formula, case, method, remark, result
a-HfO2 slab with 6.7 surface OH per nm², "tetrakis(dimethylamido)hafnium adsorbed on a full inhibitor layer of CF3COOH (bound by CF3COOH + OH* → C2O2F3* + H2O; 4.2 per nm²), simulation cell cross-section 1.19 nm²", r2SCAN+rVV10, not checked against measurements; one patch of a glass that a learned potential made, molecular ΔE_ads (negative for binding) -0.77 eV
"methylated amorphous SiO2 (a model of SiOCH), with 2.8 Si-CH3 and 1.4 OH per nm²", "tris(dimethylamino)silane adsorbed on a full inhibitor layer of (dimethylamino)trimethylsilane (bound by SiMe3(NMe2) + H* → SiC3H9* + C2H7N; 0.7 per nm²), 1.45 nm² cell, gas at 10 Pa", transition-state theory on ωB97M-V//r2SCAN+rVV10, not checked against measurements; one patch of a glass that a learned potential made; the slab may have a lower form; with estimated vibrations, "log10 of the equilibrium fractional coverage by the intact molecule at 250 °C, ignoring reactions -7.1"
clean (0001) surface of ruthenium, "bis(ethylcyclopentadienyl)ruthenium adsorbed on a full inhibitor layer of chlorotrimethylsilane (bound by SiMe3Cl → SiC3H8Cl* + ½ H2; 2.5 per nm²), less one molecule per cell,, simulation cell cross-section 1.57 nm²", transition-state theory on rev-vdW-DF2//r2SCAN+rVV10, "not checked against measurements; a better pose may have been missed; the inhibitors move aside, over an unknown barrier; with estimated vibrations", log10 of the rate coefficient for molecular desorption in s⁻¹ at 150 °C 11.9
bare TiN(100), "reaction Y(MeCp)3 → C18H20Y* + H* (by C-H scission, with the H going to the surface's N; Y(MeCp)3 = tris(methylcyclopentadienyl)yttrium), 1.16 nm² cell", r2SCAN+rVV10, -, dTS(H–N) of the bond formed in the reaction 1.23 angstrom; C–H separation at the saddle point for the bond that breaks 1.49 angstrom; lower limit of the transition-state imaginary frequency 1040 1/cm